First-principles data

With HSE06, we obtain for H2 N1 Pa1 (space group #59) a computed least direct gap of 0.90 eV, a computed band gap with spin-orbit coupling of 0.84 eV and a computed least direct gap with spin-orbit coupling of 0.96 eV.
With r²SCAN+rVV10, we obtain for Au1 Sr1 Te3 Y1 (space group #63) a computed least direct gap of 1.08 eV and a computed band gap with spin-orbit coupling of 0.74 eV.
Calculations on Ga2 P2 Sr1 (space group #10) with HSE06 yield a computed least direct gap of 1.25 eV and a computed band gap with spin-orbit coupling of 1.03 eV.
With HSE06, we obtain for S3 Y2 (space group #206) a computed least direct gap of 3.14 eV and a computed band gap with spin-orbit coupling of 3.12 eV. Measurements on S3 Y2 (monoclinic, P21/m) find a band gap of 2.58 eV.